Simulation summary

Si substituting for Al at the 180° domain wall on (101̄0) in wurtzite AlN, the zigzag inversion boundary IDB*, charge +1, one defect per 185 Å² of wall, wall moving held flat / HSE06 on r2SCAN+rVV10 geometries (remark: not checked against measurements; uncorrected for its images' field, which can attract the wall) / easier-direction activation barrier for a domain-wall step across the defect: 6.001 eV / energy barrier for the domain wall to step through the defect in the harder direction: 6.140 eV / ΔE_barrier for the DW to pass the defect, overall, easier direction: 6.044 eV / overall migration barrier of the domain wall past the defect in the harder direction: 6.140 eV
Sc substituting for Al at the 180° domain wall on (112̄0) in wurtzite AlN, the armchair inversion boundary, charge 0, one defect per 107 Å² of wall, wall moving held flat / LDA on r2SCAN+rVV10 geometries (remark: not checked against measurements) / easier-direction activation barrier for a domain-wall step across the defect: 1.771 eV / energy barrier for the domain wall to step through the defect in the harder direction: 1.772 eV / ΔE_barrier for the DW to pass the defect, overall, easier direction: 2.039 eV / overall migration barrier of the domain wall past the defect in the harder direction: 2.039 eV / pristine-wall migration barrier for the same area of wall: 1.946 eV
vacancy of O at the 180° domain wall on (11-20) in R3c LiNbO3, the Y wall, charge +2, defect at (0.625, 0.875, 0.25) of the non-polar parent's rhombohedral cell, one defect per 82 Å² of wall / HSE06 on r2SCAN+rVV10 geometries (remark: not checked against measurements; uncorrected for its images' field, which can attract the wall) / easier-direction activation barrier for a domain-wall step across the defect: 0.159 eV / energy barrier for the domain wall to step through the defect in the harder direction: 0.296 eV / ΔE_barrier for the DW to pass the defect, overall, easier direction: 0.394 eV / overall migration barrier of the domain wall past the defect in the harder direction: 0.425 eV
Zr in place of Al at the 180° domain wall on (10-10) in wurtzite AlN, the zigzag inversion boundary IDB*, charge +1, one defect per 185 Å² of wall, wall moving held flat / r2SCAN on r2SCAN+rVV10 geometries (remark: not checked against measurements; uncorrected for its images' field, which can attract the wall) / easier-direction activation barrier for a domain-wall step across the defect: 5.474 eV / energy barrier for the domain wall to step through the defect in the harder direction: 5.493 eV / ΔE_barrier for the DW to pass the defect, overall, easier direction: 6.047 eV / overall migration barrier of the domain wall past the defect in the harder direction: 6.047 eV
V_O at the 180° (010) DW in polar o-phase HfO₂ (Pca2_1), with the tetragonal pattern reversed and the polar layers in register, which is locally Pbca, charge +2, defect at (0.25, 0.75, 0.25) of the non-polar parent's cell, 3-fold O site, one defect per 53 Å² of wall, wall moving with oxygen crossing the cation plane / PBEsol on r2SCAN+rVV10 geometries (remark: not checked against measurements; uncorrected for its images' field, which can attract the wall) / easier-direction activation barrier for a domain-wall step across the defect: 0.953 eV / energy barrier for the domain wall to step through the defect in the harder direction: 1.041 eV / ΔE_barrier for the DW to pass the defect, overall, easier direction: 1.086 eV / overall migration barrier of the domain wall past the defect in the harder direction: 1.086 eV
180° domain wall on (101̄0) in wurtzite-type ZnO containing an O vacancy, the zigzag inversion boundary IDB*, charge +2, one defect per 101 Å² of wall, wall moving held flat / r2SCAN on r2SCAN+rVV10 geometries (remark: not checked against measurements; uncorrected for its images' field, which can attract the wall) / easier-direction activation barrier for a domain-wall step across the defect: 0.861 eV / energy barrier for the domain wall to step through the defect in the harder direction: 1.348 eV / ΔE_barrier for the DW to pass the defect, overall, easier direction: 1.750 eV / overall migration barrier of the domain wall past the defect in the harder direction: 1.850 eV
Cd substituting for Al at the 180° domain wall on (101̄0) in wurtzite AlN, the zigzag inversion boundary IDB*, charge -1, one defect per 93 Å² of wall, wall moving held flat / PBEsol on r2SCAN+rVV10 geometries (remark: not checked against measurements; uncorrected for its images' field, which can attract the wall) / easier-direction activation barrier for a domain-wall step across the defect: 3.012 eV / energy barrier for the domain wall to step through the defect in the harder direction: 3.295 eV / ΔE_barrier for the DW to pass the defect, overall, easier direction: 3.270 eV / overall migration barrier of the domain wall past the defect in the harder direction: 3.308 eV
substitutional Hf atom occupying the Zr site at the (011) wall between head-to-tail 90° domains in polar orthorhombic Hf₀.₅Zr₀.₅O₂ (Pca21), a twin that exchanges b and c, by the operation (a,c,b), cations ordered in planes that alternate along a, charge 0, defect at (0.5, 0.5, 0) of the non-polar parent's cell, one defect per 75 Å² of wall, wall moving with oxygen staying in its cation tetrahedron / HSE06 on r2SCAN+rVV10 geometries (remark: not checked against measurements) / easier-direction activation barrier for a domain-wall step across the defect: 0.025 eV / energy barrier for the domain wall to step through the defect in the harder direction: 0.061 eV / ΔE_barrier for the DW to pass the defect, overall, easier direction: 0.069 eV / overall migration barrier of the domain wall past the defect in the harder direction: 0.070 eV / pristine-wall migration barrier for the same area of wall: 0.041 eV
V substituting for Nb at a (112̄0)-oriented 180° domain wall in R3c LiNbO₃, the Y wall, charge 0, defect at (0.5, 0.5, 0.5) of the non-polar parent's rhombohedral cell, one defect per 82 Å² of wall / LDA on r2SCAN+rVV10 geometries (remark: not checked against measurements) / easier-direction activation barrier for a domain-wall step across the defect: 0.209 eV / energy barrier for the domain wall to step through the defect in the harder direction: 0.209 eV / ΔE_barrier for the DW to pass the defect, overall, easier direction: 0.317 eV / overall migration barrier of the domain wall past the defect in the harder direction: 0.319 eV / pristine-wall migration barrier for the same area of wall: 0.141 eV
Na substituting for Li at a (112̄0)-oriented 180° domain wall in R3c LiNbO₃, the Y wall, charge 0, defect at (0.25, 0.25, 0.25) of the non-polar parent's rhombohedral cell, one defect per 82 Å² of wall / LDA on r2SCAN+rVV10 geometries (remark: not checked against measurements) / easier-direction activation barrier for a domain-wall step across the defect: 0.135 eV / energy barrier for the domain wall to step through the defect in the harder direction: 0.192 eV / ΔE_barrier for the DW to pass the defect, overall, easier direction: 0.192 eV / overall migration barrier of the domain wall past the defect in the harder direction: 0.209 eV / pristine-wall migration barrier for the same area of wall: 0.141 eV
W impurity replacing Hf at the 180° DW on (010) in the polar o-phase (Pca2_1) of HfO₂, with the tetragonal pattern reversed and the polar layers in register, which is locally Pbca, charge +2, defect at (0, 0, 0) of the non-polar parent's cell, one defect per 53 Å² of wall, wall moving with oxygen crossing the cation plane / PBEsol on r2SCAN+rVV10 geometries (remark: not checked against measurements; uncorrected for its images' field, which can attract the wall) / easier-direction activation barrier for a domain-wall step across the defect: 0.976 eV / energy barrier for the domain wall to step through the defect in the harder direction: 0.988 eV / ΔE_barrier for the DW to pass the defect, overall, easier direction: 1.101 eV / overall migration barrier of the domain wall past the defect in the harder direction: 1.101 eV
W substituting for Nb at a (112̄0)-oriented 180° domain wall in R3c LiNbO₃, the Y wall, charge +1, defect at (0.5, 0.5, 0.5) of the non-polar parent's rhombohedral cell, one defect per 82 Å² of wall / r2SCAN on r2SCAN+rVV10 geometries (remark: not checked against measurements; uncorrected for its images' field, which can attract the wall) / easier-direction activation barrier for a domain-wall step across the defect: 0.212 eV / energy barrier for the domain wall to step through the defect in the harder direction: 0.212 eV / ΔE_barrier for the DW to pass the defect, overall, easier direction: 0.293 eV / overall migration barrier of the domain wall past the defect in the harder direction: 0.294 eV
Si impurity replacing Hf at the 180° DW on (010) in the polar o-phase (Pca2_1) of HfO₂, with the tetragonal pattern reversed and the polar layers in register, which is locally Pbca, at +1% biaxial strain across the polar axis, charge 0, defect at (0, 0, 0) of the non-polar parent's cell, one defect per 53 Å² of wall, wall moving with oxygen crossing the cation plane / PBEsol on r2SCAN+rVV10 geometries (remark: not checked against measurements; a lower path may be missing) / easier-direction activation barrier for a domain-wall step across the defect: 0.732 eV / energy barrier for the domain wall to step through the defect in the harder direction: 1.171 eV / ΔE_barrier for the DW to pass the defect, overall, easier direction: 1.323 eV / overall migration barrier of the domain wall past the defect in the harder direction: 1.324 eV
La in place of Hf at the 180° domain wall on (010) in polar orthorhombic (Pca21) HfO2, with the tetragonal pattern reversed and the polar layers in register, which is locally Pbca, charge -1, defect at (0, 0, 0) of the non-polar parent's cell, one defect per 53 Å² of wall, wall moving with oxygen crossing the cation plane / PBEsol on r2SCAN+rVV10 geometries (remark: not checked against measurements; uncorrected for its images' field, which can attract the wall) / easier-direction activation barrier for a domain-wall step across the defect: 0.793 eV / energy barrier for the domain wall to step through the defect in the harder direction: 0.880 eV / ΔE_barrier for the DW to pass the defect, overall, easier direction: 0.931 eV / overall migration barrier of the domain wall past the defect in the harder direction: 1.003 eV
a vacancy of N at the 180° domain wall on (10-10) in wurtzite AlN, the zigzag inversion boundary IDB*, charge +1, one defect per 93 Å² of wall, wall moving held flat / LDA on r2SCAN+rVV10 geometries (remark: not checked against measurements; uncorrected for its images' field, which can attract the wall) / easier-direction activation barrier for a domain-wall step across the defect: 2.555 eV / energy barrier for the domain wall to step through the defect in the harder direction: 2.786 eV / ΔE_barrier for the DW to pass the defect, overall, easier direction: 3.193 eV / overall migration barrier of the domain wall past the defect in the harder direction: 3.209 eV
proton sitting on O at the 180° domain wall parallel to (010) in the polar orthorhombic Pca2₁ phase of ZrO₂, with the tetragonal pattern kept and the polar layers in register, charge +1, defect at (0.25, 0.25, 0.25) of the non-polar parent's cell, 4-fold O site, one defect per 54 Å² of wall, wall moving with oxygen staying in its cation tetrahedron / PBEsol on r2SCAN+rVV10 geometries (remark: not checked against measurements; the proton changes its anion as the wall passes; a lower form on the path isn't counted; a well on the path isn't counted; uncorrected for its images' field, which can attract the wall; the defect changes its form as the wall passes) / easier-direction activation barrier for a domain-wall step across the defect: 0.654 eV / energy barrier for the domain wall to step through the defect in the harder direction: 0.657 eV